Formula	Space group	Functional	Spin polarisation of the current, negative for the minority spin [%]	Lowest plasma frequency of any direction [eV]	Highest plasma frequency of any direction [eV]	Resistivity times mean free path [10⁻¹⁶ Ω m²]	Resistivity times mean free path, along the best axis [10⁻¹⁶ Ω m²]	Resistivity times mean free path, along the worst axis [10⁻¹⁶ Ω m²]
Ti4AlC3	P63/mmc	r2SCAN	0.00	1.74	3.49	23.8	18.0	65.8